DFT results

| Formula | Space group | System | Theory | Density of states within about 0.4 eV of the Fermi level [states/eV per atom] |
|---|---|---|---|---|
| orthorhombic NbRhP | Pnma | neutral P antisite on the Nb site (P_Nb), simulation box of 24 atoms | DFT (r2SCAN) | 0.487 |